HfSn$_{3}$S$_{7}$Se (space group R3m), Sb atom occupying a Sn lattice site, on 1 of 12 sublattice sites by PBEsol -> substitution energy 0.6 eV
AgHS (space group Aem2), two-dimensional crystal, 2-layer by rev-vdW-DF2 -> electron affinity 3.6 eV